DFT results

Calculations on the reaction Ir(acac)(CO)2* → Ir(acac)(CO)* + CO* on Ir(211) precovered with 1.6 acac per nm² (1.82 nm² cell, acac: acetylacetonate) with rev-vdW-DF2 (remark: the layer has a lower arrangement that the search missed; the layer rearranges into a higher form than its reference, and a lower one may exist; the search may have missed a lower arrangement of the layer) yield a Ir-C distance in the transition state (breaking bond) of 2.27 Å, a magnitude of the transition state's imaginary frequency (rigid slab) of 107 cm-1, a net Bader charge on the adsorbate in the transition state of -0.42 e and a zero-point correction to the forward barrier of -0.01 eV.